| Formula | Space group | Method | Remark | Result |
|---|---|---|---|---|
| Ir2NbVO8 | Pmmm, no. 47 | r²SCAN | doubtful: it includes the strain energy of another functional's geometry | formation energy -1.8 eV atom⁻¹ |
| InGa5PAs5 | Cm, no. 8 | GGA-PBE | - | mean atomic volume 24 Å3/atom |